DFT results

Calculations on a Ga atom (bonded to 4 O; 2.61 Å from the defect) at interstitial H (charge -1; as H on metal; nearest metals Zn at 1.6 Å, Ga at 2.4 Å, Ga at 2.6 Å, Zn at 3.3 Å and Zn at 3.4 Å) in a-InGaZnO4 model prepared by cooling at 270 K/ps with HSE06 on r2SCAN geometries (remark: such values missed their lab check; a learned potential made the glass; usually not the lowest form at this charge; includes a lasting rearrangement of the glass) yield a quadrupole coupling C_Q of ⁷¹Ga of -25.9 MHz.